Q: What does hybrid DFT (HSE06) give for free-standing InSe monolayer with an Bi adatom (remark: lacks dispersion, which matters here; such sites, shapes and spins missed their lab check)?
A: The minimum Bi–Se distance for defect charge 0 is 3.92 angstrom, the height of the Bi atom above the outermost atomic plane (q = 0) is 3.16 angstrom and the net atomic charge of Bi from Bader analysis, charge state 0 is 0.06 e.